Computed values

r2SCAN run on hexagonal La2O3 (P-3m1), Al on La's site next to N on O's site, charge -1, at a 4-fold site of O, C1 but nearly Cs symmetry, atom: the defect's Al, with 3 O, 1 N and 1 La as neighbours finished: on-site force constant (stiffest axis, with all other atoms held) = 23.8 eV/Å², on-site force constant (middle axis, with all other atoms held) = 22.0 eV/Å², on-site force constant (softest axis, with all other atoms held) = 18.0 eV/Å²
harmonic transition-state theory on optB88-vdW//rev-vdW-DF2 run on dissociation of adsorbed AlHF into AlF* and H* on Al-terminated ZrAl3(110) (D0₂₃ structure) (remark: the same calculation in rev-vdW-DF2 missed its lab check on barriers) finished: log10 of the forward rate constant in s⁻¹ (200 °C) = 9.8, log10 of the forward rate constant in s⁻¹ (300 °C) = 10.5, log10 of the forward rate constant in s⁻¹ (400 °C) = 11.0, log10 of the backward rate constant in s⁻¹ (300 °C, per site at unit coverages) = 12.2
HSE06 run on AlN, iridium substituting for aluminum, charge -1, spin 3/2, about C3v symmetry, nucleus: Al with 4 N at 1.88 to 1.90 Å, 5.3 Å from the atom with the most spin, mean of 6 alike finished: quadrupole coupling eQVzz/h of ²⁷Al = 1.83 MHz, field-gradient asymmetry η = 0.38, net spin on the atom (in its Voronoi cell) = 0.001 electrons
B3LYP-D4/C-PCM run on Si–O bond cleavage in SiF3-OSi(OH)3 (a cluster model of SiO2) by F⁻ in aqueous solution, associative pathway, 2 additional explicit waters, etchant concentration 1 mol/L (remark: this method missed its lab check) finished: Gibbs energy rise at 25 °C (between the two points that set ωB97M-V's barrier) = 51.9 kJ/mol
LAK on r2SCAN geometries run on amorphous InGaZnO_x (In/Ga/Zn molar ratio 3/1/1), H atom (of a hydroxyl; nearest O at 0.981 and 1.93 Å; its O has Ga at 1.96 Å (which has 6 O), In at 2.14 Å (5 O)) at an O vacancy holding two H (charge +2; as one H on metal and a hydroxyl; the missing O was bonded to 2 In and 1 Ga; nearest metals Ga at 1.7 Å, In at 2.3 Å, In at 2.9 Å, In at 3.3 Å and Zn at 3.4 Å) (remark: such values missed their lab check, which had only other elements; a learned potential made the glass; includes a lasting rearrangement of the glass) finished: quadrupole coupling C_Q of ²H = 0.242 MHz, field-gradient asymmetry η = 0.12
r2SCAN run on NNb (P-6m2), interstitial chromium diffusion finished: Bader charge of Cr (in the lowest state) = 0.23 e, magnetic moment of Cr (in the lowest state) = 0 μB, relaxation volume (in the lowest state) = 16.7 Å³, shortest Cr-N distance (in the lowest state) = 1.71 Å
PBEsol on HSE06 geometries run on monoclinic O2Zr, chromium substituting for zirconium, charge -1, spin 3/2, about C1 symmetry, nucleus: Zr with 7 O at 2.05 to 2.31 Å, 3.3 Å from the atom with the most spin (remark: hardly checked against measurements for such a metal; the isotropic part is numerically unsure by about 3 MHz; the isotropic part lacks core polarization) finished: isotropic ⁹¹Zr hyperfine coupling a = -3.00 MHz
RPBE run on diffusion of the pair of substitutional Al and a vacancy on Ti sites along the Σ11 (113)[1-10] symmetric tilt grain boundary in rock-salt TiN (remark: not checked against measurements; not relaxed in its magnetic state) finished: segregation energy from the same defect in bulk TiN (negative if bound) = -0.80 eV